DFT results

LDA gives V2W2S7Te (P3m1, trigonal) a calculated energy band gap of 0.00 eV. PBEsol gives WTiCN (Cm, monoclinic) a ⟨d⟩ from the W site to its 6 NNs of 2.158 Å.